First-principles data

CoNbGe2 (P4/nmm, #129), neutral Ge(i) center, 32 atoms/cell
functional: PBEsol
DOS within ~0.4 eV of EF: 0.633 states/eV per atom